Computed values

Ce6Mg23Ge in Fm-3m | r²SCAN | first-neighbor distance r(Mg–Mg) 2.98 Å | NN Ce–Ge separation 2.99 Å
La2Mg4NiRh in Amm2 | r²SCAN | calculated band gap 0.0 eV
Ti2MnSi2 in Immm | r²SCAN | real dielectric function ε1(633 nm) 3.7 | imaginary part of the dielectric function at 633 nm 17
Mn5Si in Amm2 | r²SCAN | ρλ along the worst axis 23.5 ×10⁻¹⁶ Ω m² | transport spin polarization Pt -5 %
Sr3CrTa2O9 in P-3m1 | r2SCAN+U | optical reflectivity R at 450 nm 10 % | optical reflectivity R at 550 nm 9 % | optical reflectivity R at 633 nm 5 % | optical reflectivity R at 650 nm 5 %
Rb2LiPaTe4 in P2/m | r2SCAN+rVV10 | mh* (∥ a) 1.3 m₀ | effective hole mass along the ab-plane normal 1.9 m₀ | effective hole mass parallel to b 3.0 m₀
CsNb3SBr7 in P21/c | r2SCAN+rVV10 | electronic density of states at the Fermi level N(EF) 0.19 per eV per atom
BaLa2PdO5 in P4/mbm | r²SCAN | average Bader volume of Ba 23.8 Å3 | average Bader volume of La 17.3 Å3 | average Bader volume of Pd 16.9 Å3 | average Bader volume of O 13.1 Å3